Computed values

K2Al2Sb2O7 [P-3m1] was studied in r2SCAN0, where its calculated VBM–CBM gap equals 5.48 eV.